Computed values

Within r2SCAN+rVV10, Rb$_{3}$BeCl$_{5}$ (#140) is found to have a hole mass (in the ab plane) of 4.1 m_e and a hole mass (along c) of 2.7 m_e.
Within DFT (r2SCAN), InSb$_{4}$F$_{13}$ (#82) is found to have a hole mass (in the ab plane) of 13 m_e and a hole mass (along c) of 20 m_e.